Computed values

La₂Zr₂O₇(010) (C2/m, No. 12), La termination above 2 O, from the bulk band edges | r2SCAN | electron affinity χ 0.8 eV
In₇AlP₈ (F4̄3m, No. 216), aluminum vacancy (V_Al) diffusion, ion charge: 3, path: the easiest | HSE06 on a learned potential's paths | diffusion barrier along a path using only the mobile ion's own lattice sites 4.85 eV
SrZnPdF₆(0001) (P312, No. 149), a half layer of ZnPd termination above 3 F, from the bulk band edges | r2SCAN | electron affinity χ 4.5 eV
Ni₂BiS (Pmma, No. 51) | r2SCAN+rVV10 | overall nucleus-to-nucleus thickness of the 2D sheet 3.55 Å | layer-to-layer distance in the crystal 6.59 Å | minimum interatomic separation between neighbouring layers 3.70 Å
MgCdTe₂ (I4̄2d, No. 122), V_Mg | r2SCAN+rVV10 with HSE06 band edges (remark: further charges may be stable) | zero-phonon line for electron capture in charge state -1 1.36 eV | lattice relaxation energy for electron capture by the -1 charge state 0.41 eV | mean energy of the phonons coupled to electron capture by a center of charge -1 15 meV | S (Huang–Rhys, lower bound) for e⁻ capture at q = -1 26.8 | classical activation energy for non-radiative electron capture by a centre of charge -1 0.54 eV | PL band maximum ħω_max for radiative capture of a CBM electron in charge state -1 0.94 eV
Na3Ca2BiO6 (Fddd), (001) surface, ending in Na over CaO2, from the bulk band edges | r2SCAN | electron affinity χ 2.3 eV
SrZr₄(PO₄)₆ (R3̄, No. 148), Tb_Sr, growth conditions giving the lowest defect formation energy | r2SCAN with HSE06 band edges | formation energy with the Fermi level at midgap 0.96 eV
Al₂MoO₆ (P4₂/mnm, No. 136), V_Mo, growth conditions giving the lowest defect formation energy | r2SCAN with HSE06 band edges | energy of formation for net charge -6 with the electron chemical potential at the VBM 23.01 eV
Zr₂Fe₃Si(0001) (P6₃/mmc, No. 194), a half layer of Si termination above Zr | r2SCAN | scalar surface stress ½ Tr f (positive if tensile) 3.2 N/m
BaCa₂MgSi₂O₈ (P3̄, No. 147) | r2SCAN | calculated energy gap 6.0 eV
arsenopyrite-type RhSb₂, O_Sb, Wyck. 4e, frac. coords [0.16, 0.14, 0.83] | r2SCAN with HSE06 band edges (remark: further charges may be stable) | E(+/-) - E_VBM 0.02 eV | E_CBM - E(+/-) 0.10 eV
WGe₂(102) (Pnma, No. 62), Ge termination above Ge and Ge | r2SCAN | specific surface energy 1.7 J/m²